{"formula": "an extra Si atom in amorphous Ni60Nb40", "case": "relaxed from the largest voids, mean over sites", "xc": "RPBE on r2SCAN geometries", "remark": "not checked against measurements; a learned potential made the glass", "dissolution energy relative to bulk Si [eV]": -1.05, "transition-state solution energy for the easiest hop, relative to bulk silicon [eV]": 0.23}
{"formula": "gaseous TaF2(OH)", "case": "name: difluoro(hydroxo)tantalum", "xc": "binary-encounter-Bethe (BEB) theory on G0W0 levels//ωB97X-D3(BJ)", "remark": "not checked against measurements", "total ionization cross section at an incident electron energy of 50 eV [Å²]": 8.57, "total ionization cross section at an incident electron energy of 70 eV [Å²]": 9.32, "total ionization cross section at an incident electron energy of 100 eV [Å²]": 9.39, "total ionization cross section at an incident electron energy of 200 eV [Å²]": 7.99, "total ionization cross section at an incident electron energy of 500 eV [Å²]": 5.01, "total ionization cross section at an incident electron energy of 1000 eV [Å²]": 3.12}
{"formula": "MoP", "sg": "P-6m2, no. 187", "case": "Clᵢ migration, kick-out path with Cl replacing lattice P, fastest axis [001], HCl and H₂ partial pressures of 1 bar each, dilute limit, compound formation neglected", "xc": "RPBE + harmonic transition-state theory on rescaled r2SCAN geometries and vibrations", "remark": "not checked against measurements; the small cell strains the saddle, raising its energy; one saddle of the network is mostly a move of host atoms, with an assumed prefactor; reaching this path from the most stable site may cost more", "log10 permeability in atoms/(m·s) at 100 °C": -117.6, "log10 permeability in atoms/(m·s) at 400 °C": -57.3, "log10 permeability in atoms/(m·s) at 800 °C": -29.3}
{"formula": "the reaction AlH2(Cp)* → AlH2* + (Cp)* on Al-terminated Ni2Al3(10-11)", "xc": "rev-vdW-DF2", "remark": "this method puts whole depositions too far uphill; an adsorbate's ring lies on the surface, and has nearly left its metal", "ΔrE for separately adsorbed species [eV]": -0.46}
{"formula": "CH₃ adsorbed on the Rh(100) surface", "xc": "rev-vdW-DF2", "remark": "this method missed its lab check", "ΔE_ads (negative for stable adsorption) [eV]": -2.21, "formation energy referenced to gas-phase CH₄ and H₂ [eV]": 0.25}
{"formula": "Mo(N(CH₃)₂)4(g) + CH₃(g) → Mo(CH₃NCH₂)(N(CH₃)₂)3(g) + CH₄(g)", "xc": "r2SCAN-D4//ωB97X-D3(BJ)", "remark": "the same calculation in ωB97M-V missed its lab check on activation energies", "enthalpy barrier at 298 K with respect to the free reactants on the doublet potential energy surface [kJ mol⁻¹]": -32.0}
{"formula": "one Ag adatom at the A step of Ir(111), the step with a square microfacet", "xc": "GGA-PBEsol", "E_step − E_terrace (adatom at the lower step edge) [eV]": -0.782}
{"formula": "H/Ge(111) at a coverage of one H on every top-layer Ge atom", "case": "etch step (*Ge)3GeH + F(g) → (*Ge)3Ge• + HF(g) (F• taking H), 1.25 nm² supercell", "xc": "HSE06-D3(BJ)//r2SCAN+rVV10", "remark": "its k-points omit Γ, so the gap may be too wide", "computed HOMO–LUMO gap of the thin slab before the step, including surface states [eV]": 1.82, "vacuum-aligned HOMO level of the starting slab [eV]": -4.88, "energy of the lowest unoccupied state of the initial slab, referenced to vacuum [eV]": -3.06, "computed band gap Eg of the thin slab after reaction (surface states included, any gas-phase product removed) [eV]": 0.92, "vacuum-referenced energy of the slab's highest occupied state after reaction and desorption of any volatile product [eV]": -4.88, "vacuum-referenced energy of the slab's lowest unoccupied state after reaction and desorption of any volatile product [eV]": -3.96}
{"formula": "(0001) face of bare titanium", "case": "ordered monolayer of the thiol C12H26S (R-SH → RS* + ½ H2, R = dodecyl), molecular coverage 3.85 nm⁻², 2 per periodic cell", "xc": "rev-vdW-DF2", "remark": "not checked against measurements; r2SCAN+rVV10's magnetism here may be an artefact; without spin, though the layer may be magnetic", "SAM formation energy per molecule vs the unfunctionalized surface and gas-phase precursor (negative if exothermic) [eV]": -3.80, "reaction energy per unit area relative to the uncoated surface and gas-phase molecules (negative = favorable) [eV/nm²]": -14.6}
{"formula": "clean GaN(10-10) surface", "case": "F atom (in F5W; bonded to W; F-W 1.88 Å) of the adsorbed product of the step WF6 → WF5* + F*, adsorbed at an areal density of 1.01/nm²", "xc": "PBEsol ΔSCF on r2SCAN+rVV10 geometries", "remark": "its lab check passed, but had no case like this; the product may have lower forms; less sure, as electrons probably drifted into a level that the hole pulls down", "binding energy Eb of the fluorine 1s level with respect to the vacuum level of the surface without adsorbates (calibrated to one measured line) [eV]": 689.53}
{"formula": "YAG (Al₅Y₃O₁₂)", "sg": "Ia-3d, no. 230", "case": "K-for-Al substitution, lattice site of multiplicity 16 and Wyckoff letter a, bonded to 6 O, bond lengths averaging 1.92 Å", "xc": "HSE", "remark": "a charge may not be stable; the host's gap may be too narrow", "acceptor ionization energy (0/-) [eV]": 1.16, "transition level ε(0/-) measured down from the CBM [eV]": 5.12}
{"formula": "pre-reaction complex of the gas-phase protolysis W(CH₃O)₃Cl₂ + CH₃OH → W(CH₃O)₄Cl + HCl", "case": "doublet state", "xc": "ωB97M-V//ωB97X-D3(BJ)", "remark": "not checked against measurements; strong spin-orbit coupling is left out", "H(298 K) − ΣH(free reactants, 298 K) [kJ mol⁻¹]": -86.7}
{"formula": "F⁻-mediated scission of the Si-Si σ bond in SiF₃-SiF₃ in water (cluster model of silicon)", "case": "associative pathway, 3 additional explicit waters, etchant concentration 1 mol/L", "xc": "r2SCAN-D4/SMD//B3LYP-D4", "remark": "this method missed its lab check", "Δ‡G at 25 °C (greatest increase from the reactants or any preceding local minimum) [kJ mol⁻¹]": 53.8, "base-10 logarithm of the per-bond Eyring rate in s⁻¹ at 25 °C and an etchant concentration of 1 mol L⁻¹": 3.4}
{"formula": "ferroelectric orthorhombic HfO₂", "case": "defect pair of a Zr-for-Hf substitution and an O interstitial, charge -1, spin 1/2, about C1 symmetry, nucleus: Hf with 7 O at 2.05 to 2.22 Å, 2.07 Å from the atom with the most spin", "xc": "r2SCAN on HSE06 geometries", "remark": "this charge is never the stable one; the electron may be partly the host's own", "site spin magnetisation (Voronoi-cell integration) [electrons]": -0.009}
{"formula": "the reaction MoBr4* + Al* → MoBr3* + AlBr* on Mo(110) precovered with 14.3 Al per nm²", "case": "1.12 nm² cell", "xc": "RPBE//rev-vdW-DF2", "remark": "the clean surface was searched harder than the layer", "ETS(covered) − ETS(clean), both relative to the gas phase [eV]": 2.30}
{"formula": "(110) ZnF₂", "case": "ligand transfer F* + Al(CH3)3 → CH3* + AlF(CH3)2, which hands CH3 to a top Zn atom (originally bonded to 5 F), surface unit cell of 1.65 nm²", "xc": "RPBE//r2SCAN+rVV10", "remark": "not checked against measurements", "E(most strongly bound state found) − E(separated reactants) [eV]": -0.87, "reaction energy from the strongest-bound state located to the separated products [eV]": 0.98}
{"formula": "amorphous In-Ga-Zn oxide (In:Ga:Zn = 2:3:1)", "case": "Ga atom (bonded to 4 O; 3.74 Å from the defect) at an O vacancy (charge +2; the missing O was bonded to 1 In and 2 Ga; nearest metals Ga at 2.0 Å, In at 2.0 Å, Ga at 3.0 Å, Ga at 3.1 Å and Ga at 3.5 Å)", "xc": "r²SCAN", "remark": "such values missed their lab check; a learned potential made the glass", "quadrupole interaction constant C_Q of the ⁷¹Ga nucleus [MHz]": -18.8, "electric-field-gradient (EFG) asymmetry η": 0.45}
{"formula": "NiO(iPr-dad) adsorbed on Ni(111)", "case": "iPr-dad: 1,4-diisopropyl-1,4-diazabutadiene", "xc": "RPBE//rev-vdW-DF2", "remark": "the same calculation in rev-vdW-DF2 missed its lab check", "formation energy w.r.t. Ni(s) + CH₄(g) + NH₃(g) + H₂O(g) + H₂(g) [eV]": 10.27}
{"formula": "the reaction CH3CH2OH* → CH3CHOH* + H* on Ru(0001) precovered with 9.8 CO per nm²", "case": "1.02 nm² cell", "xc": "RPBE//rev-vdW-DF2", "remark": "the barrier may be too high, as the path starts above the reactants' lowest state; the reactant is unbound in this method, so this means little", "activation energy from the adsorbed reactant [eV]": 1.78}
{"formula": "subsurface H_i at the Si-terminated MnP-type RhSi(011) surface", "case": "axes b < a < c, weakest-bound H of an adlayer of 10.1 atoms/nm² (8 per cell) moved below the surface to its most stable site 2.15 to 4.3 Å deep, other H atoms left on the surface", "xc": "BEEF-vdW on rescaled rev-vdW-DF2 geometries", "remark": "the same calculation in rev-vdW-DF2 missed its lab check on pure metals", "E_rel with respect to H_ads [eV]": 1.12}
{"formula": "bare a-InGaZnO₄", "case": "N atom (bonded to 2 C and Hf, and to Ga of the surface) of intact adsorbed HfCp(NMe2)3, adsorbed at an areal density of 0.86/nm²", "xc": "PBEsol ΔSCF on r2SCAN+rVV10 geometries", "remark": "not checked against measurements; one small patch, and a learned potential made the glass", "nitrogen 1s core-electron binding-energy shift relative to N bonded to 2 C and Hf in gaseous HfCp(NMe2)3, averaged over 3 such atoms [eV]": 1.14}
{"formula": "ceria (CeO₂)", "case": "Sc-for-Ce substitution, total magnetic moment 2 μB for q = +1 and 1 μB for q = 0", "xc": "DD-r2SCAN", "remark": "the same atoms are lower as another defect; the host itself traps this carrier about as well", "transition level ε(+/0) measured from the VBM [eV]": 0.85, "donor ionization energy (+/0) [eV]": 2.74}
{"formula": "tetragonal perovskite TiPbO₃", "case": "Ag-for-Pb substitution", "xc": "r2SCAN with HSE06 band edges + a polaron self-interaction correction", "remark": "a charge may not be stable; such peaks were too low in GaN; this method missed its lab check on levels", "peak photon energy emitted if electron capture by the 0 charge state is radiative [eV]": 1.05}
{"formula": "a-ZrO₂/a-SiO₂ stack", "case": "O vacancy (charge +2; 3.1 Å into the amorphous SiO2 from the interface; nearest its centre are O at 1.3 Å, O at 2.1 Å and Si at 2.2 Å) in a stack", "xc": "PBEsol on HSE06 geometries", "remark": "atoms' shifts narrowly missed their lab check; one small model of the interface", "defect-induced O 1s BE shift in the initial-state approximation (one atom, 3.5 Å from the defect center) [eV]": 1.58, "defect-induced Si 2p BE shift in the initial-state approximation (one atom, 3.5 Å from the defect center) [eV]": 0.78, "defect-induced O 1s BE shift in the initial-state approximation (one atom, 3.6 Å from the defect center) [eV]": 0.53, "defect-induced O 1s core-level binding energy shift (initial-state approximation, single atom at 3.7 Å from the defect centre, lower-valued of 2 groups there) [eV]": 0.33, "defect-induced O 1s XPS binding energy shift in the initial-state approximation for the one atom of the higher-valued of 2 types located 3.7 Å from the center of the defect [eV]": 0.67}